Task: estimate the transition-state theory on ωB97M-V//r2SCAN+rVV10 result for the reaction C2H3O2* + NH3 → AcOH + NH2* at a full inhibitor layer of acetic acid (bound by AcOH + OH* → C2H3O2* + H2O; 3.4 per nm²) on amorphous SiO2 with 4.1 OH per nm² (1.45 nm² cell, gas at 10 Pa) (remark: r2SCAN+rVV10 missed its lab check on layers' densities and losses; one patch of a glass that a learned potential made; the slab has a lower form).
Answer: Arrhenius activation energy for product desorption into the gas phase at 250 °C 0.52 eV and log10 k_des (k_des in s⁻¹) for the gaseous product at 250 °C 11.8